First-principles data

At the transition-state theory on rev-vdW-DF2//r2SCAN+rVV10 level, the reaction O-[C5H13O2Si]* + HfI4 → O-HfI3* + [C5H13O2Si]I at a full inhibitor layer of trimethoxy(propyl)silane (bound by Si(nPr)(OMe)3 + H* → SiC5H13O2* + CH4O; 2.8 per nm²) on amorphous SiO2 film surface with an areal OH density of 4.1/nm² (1.45 nm² cell, gas at 10 Pa) (remark: not checked against measurements; a higher saddle may lie on the way; an unconfirmed saddle; one patch of a glass that a learned potential made; the separated products may be too high; the slab has a lower form; with estimated vibrations) shows a base-10 logarithm of the per-site net rate in s⁻¹ at 150 °C, assuming no competing reactions of -33.2, a base-10 logarithm of the per-site net rate in s⁻¹ at 250 °C, assuming no competing reactions of -27.1 and a base-10 logarithm of the per-site net rate in s⁻¹ at 350 °C, assuming no competing reactions of -22.9. According to transition-state theory on ωB97M-V//r2SCAN+rVV10, the reaction C2F3O2* + H2O → CF3COOH + OH* at a full inhibitor layer of CF3COOH (bound by CF3COOH + NH2* → C2O2F3* + NH3; 3.4 per nm²) on amorphous Si3N4, surface groups: 4.3 NH2/nm² + 4.3 NH/nm² (1.16 nm² cell, gas at 10 Pa) (remark: r2SCAN+rVV10 missed its lab check on layers' densities and losses; a higher saddle may lie on the way; its edge-sharing tetrahedra may be unusually reactive; one patch of a glass that a learned potential made; the loss may only thin the layer; the slab has a lower form) has a base-10 logarithm of the per-site net rate in s⁻¹ at 150 °C, assuming no competing reactions of -2.9, a base-10 logarithm of the per-site net rate in s⁻¹ at 250 °C, assuming no competing reactions of -2.3, a base-10 logarithm of the per-site net rate in s⁻¹ at 350 °C, assuming no competing reactions of -1.9 and a base-10 logarithm of the per-site net rate in s⁻¹ at 450 °C, assuming no competing reactions of -1.6. At the transition-state theory on r2SCAN+rVV10 level, the reaction Ru(PhEt)(Et-chd) → Ru(PhEt)* + Et-chd* (Ru(PhEt)(Et-chd) = (1-ethyl-1,4-cyclohexadiene)(ethylbenzene)ruthenium) at a full inhibitor layer of (dimethylamino)trimethylsilane (bound by SiMe3(NMe2) → SiC5H14N* + ½ H2; 1.9 per nm²), less one molecule per cell, on bare (0001) face of ruthenium (1.57 nm² cell, gas at 10 Pa) (remark: not checked against measurements; a by-product's leaving isn't counted; from a constrained structure, not a true saddle; the inhibitors move aside, over an unknown barrier; the product can fall back, so it assumes a further step that takes 1 s; with estimated vibrations) shows a base-10 logarithm of the per-site net rate in s⁻¹ at 150 °C, assuming no competing reactions of -1.6, a base-10 logarithm of the per-site net rate in s⁻¹ at 250 °C, assuming no competing reactions of -1.6 and a base-10 logarithm of the per-site net rate in s⁻¹ at 350 °C, assuming no competing reactions of -1.6.